Simulation summary

single layer of SnS-type SnS, at +2% biaxial strain, relaxed from a polar start by r2SCAN+rVV10 (remark: not checked against measurements) → armchair-direction 2D stress (positive in tension) 0.59 N/m, zigzag-direction 2D stress (positive in tension) 1.08 N/m